{"compound": "monoclinic Ga2O3", "system": "nitrogen-for-oxygen substitution complexed with a germanium-for-gallium substitution, charge +1, spin 1/2, on the Ga site with 4 O at a mean 1.84 Å and the O site with 3 Ga at a mean 1.87 Å, about C1 symmetry, nucleus: Ga with 5 O at 1.94 to 2.09 Å and 1 N at 2.01 Å, 2.01 Å from the atom with the most spin", "method": "r²SCAN on HSE06 geometries", "remark": "the isotropic part lacks core polarization; in a test radical the isotropic part was over 25% off the all-electron value", "isotropic hf interaction constant a of ⁶⁹Ga [MHz]": -82.4, "⁶⁹Ga anisotropic hyperfine parameter b (A∥ = a + 2b) [MHz]": -1.64}
{"compound": "wurtzite GaN", "space_group": "P63mc", "system": "Mg on Ga's site next to Mn on Ga's site, charge 0, spin 3/2, about Cs symmetry, nucleus: Ga with 4 N at 1.94 to 1.98 Å, 3.18 Å from the atom with the most spin, mean of 2 alike", "method": "PBEsol on HSE06 geometries", "remark": "the isotropic part lacks core polarization", "isotropic hf interaction constant a of ⁶⁹Ga [MHz]": 35.5, "⁶⁹Ga anisotropic hyperfine parameter b (A∥ = a + 2b) [MHz]": 2.44}
{"compound": "zinc-blende GaAs", "space_group": "F-43m", "system": "C on As's site next to Ga on As's site, charge 0, spin 1/2, about Cs symmetry, nucleus: Ga with 1 Ga at 2.38 Å and 3 As at 2.45 to 2.47 Å, 2.38 Å from the atom with the most spin", "method": "r²SCAN on HSE06 geometries", "remark": "probably depends on the cell's size; rough, as it's sensitive to the k-mesh; the isotropic part lacks core polarization; in a test radical the isotropic part was over 25% off the all-electron value", "isotropic hf interaction constant a of ⁶⁹Ga [MHz]": -50.6, "⁶⁹Ga anisotropic hyperfine parameter b (A∥ = a + 2b) [MHz]": -1.45}
{"compound": "GaP", "system": "interstitial hydrogen atom complexed with a silicon-for-gallium substitution, charge +1, spin 1/2, about C3v symmetry, nucleus: Ga with 4 P at 2.35 to 2.36 Å, 5.68 Å from the atom with the most spin, mean of 3 alike", "method": "PBEsol on HSE06 geometries", "remark": "this charge is never the stable one; the isotropic part lacks core polarization", "isotropic hf interaction constant a of ⁶⁹Ga [MHz]": 38.1, "⁶⁹Ga anisotropic hyperfine parameter b (A∥ = a + 2b) [MHz]": 2.26}